* Pt5CuAl4 (P4/mmm), constrained to the Ni5CuAl4 lattice: DFT (LDA) computed E_gap 0.00 eV
* MgB2GeO6 (R-3): DFT-HSE06 computed E_gap 6.67 eV
* TiAsSe4 (P2/m): HSE06+D3(BJ) computed E_gap 0.00 eV
* CoNiSn (P-62m): DFT-r2SCAN computed E_gap 0.00 eV
* Fe12Ga2SiGe (I4/mmm), spin-restricted: optPBE-vdW computed E_gap 0.00 eV
* AgTeO3 (P21/m): evGW0@PBEsol computed E_gap 2.70 eV
* Sr3Mn2FeO9 (P3m1): DFT-HSE06 computed E_gap 0.00 eV
* Sn4C3O (R-3m): DFT-HSE06 computed E_gap 0.00 eV